RPBE on r2SCAN geometries run on W atom inserted into amorphous W39Si23N38, optimized from starting points in the largest free-volume pockets, avg. over sites (remark: not checked against measurements; a learned potential made the glass; the glass settled further at some sites) finished: insertion energy relative to bulk W = 0.60 eV
r2SCAN on r2SCAN+rVV10 geometries run on Si40C44H60 model of a-SiC:H at 42 at% H, one CH4 molecule, lowest-energy solute site in one amorphous cell, centred 2.2 Å from the nearest atom of the solute-free host, minimum solute–host separation r(H–H) = 1.89 Å (remark: not checked against measurements; the glass is a bond-switching model) finished: solution energy E_sol (gas-phase reference, negative = bound) = 0.38 eV
PBE0-D3(BJ) on r2SCAN+rVV10 geometries run on porous organosilicate glass (SiCOH) with a CH3:Si ratio of 2:3 (Si27C18O45H54 model), one CO molecule, most stable site in a single supercell, center 2.65 Å from the nearest unperturbed host atom, shortest guest–host distance d(O–H) = 2.78 Å (remark: not checked against measurements; the glass is a bond-switching model) finished: solution energy E_sol (gas-phase reference, negative = bound) = -0.22 eV
optB86b-vdW on r2SCAN geometries run on divanadium nitride (P-31m), point defect W_i (remark: not checked against measurements; it pushes an atom of V off its site) finished: E_sol(W) vs. bulk W = 6.12 eV
RPBE on rescaled r2SCAN geometries run on platinum (Fm-3m), F trapped at a vacancy, fluorine uptake from gaseous F2 at a site bordered by 12 Pt, counting the cost of creating the vacancy (remark: not checked against measurements; run without spin, though r2SCAN would give the crystal moments) finished: solution energy E_sol excluding zero-point energy = 0.67 eV, solution energy with zero-point vibrational energy (ZPVE) evaluated at the r2SCAN level = 0.66 eV
r2SCAN+rVV10 run on BSG oxide with a 4:15 B-to-Si atomic ratio (simulation cell Si30B8O72), one H2 molecule, most stable site in a single supercell, center 2.98 Å from the nearest unperturbed host atom, shortest guest–host distance d(H–O) = 2.68 Å (remark: not checked against measurements; the glass is a bond-switching model) finished: solution energy E_sol (gas-phase reference, negative = bound) = -0.13 eV, zero-point vibrational energy (ZPVE) correction to the solution energy = 0.05 eV
PBEsol on rescaled RPBE geometries run on Co (Fm-3m), F trapped at a vacancy, ferromagnetic, F next to 9 Co, including the vacancy's formation, F taken from HF with release of H2 (remark: not checked against measurements) finished: solution energy E_sol excluding zero-point energy = 3.66 eV, energy of solution E_sol corrected for zero-point vibrations using RPBE frequencies = 3.57 eV
DD-PBE0 on r2SCAN geometries run on an extra Sr atom in hydrogenated amorphous silicon carbonitride (SiCN:H) with 39% H, charge +2, Fermi level at mid-gap, mean over cells' lowest sites (remark: not checked against measurements; the glass is a bond-switching model; the glass settled further in some cells) finished: solution energy relative to an isolated Sr atom = -1.83 eV